Calculated properties

Within HSE06 ΔSCF on r²SCAN+rVV10 geometries, a surface Hf atom (bonded to 5 O, and to F of the adsorbate; 2.0 Å below the adsorbate-free surface's top heavy atom) beside reacted NF3 (split into FN (on O) and 2 × F (on Hf)) on hydroxylated monoclinic HfO2(-111) surface (2.3 terminal OH/nm², 2.3 bridging OH/nm²) (adsorption density 0.76 nm⁻²) (remark: its lab check passed, but had no case like this; its calibration, in a metal, may not carry over; other products may be lower; less sure for a transition metal in a compound) is found to have a BE(Hf 4f7/2) relative to E_vac of the surface prior to adsorption (single-line experimental calibration) of 21.75 eV.